crystal, case, method, remark, XPS chemical shift ΔE_b of the Zn 2p level relative to its mean in the defect-free film [eV]
amorphous InGaZnO₄, "Zn atom (with a share of the trapped electrons; neighbours O at 1.96, 1.97 and 1.97 Å; nearest metal In at 2.73 Å; 2.45 Å from the defect) at interstitial H (charge -1; as a hydroxyl; nearest metals Zn at 2.4 Å, Zn at 2.6 Å, In at 2.8 Å, In at 2.8 Å and In at 2.9 Å)", r2SCAN ΔSCF, "not checked against measurements; a learned potential made the glass; it may ionize in a larger cell; metals trap two of the electrons, and in HSE06 such forms are almost never as stable as charge +1; without the cell's charged background, about 0.2 eV higher per unit of positive charge", -0.65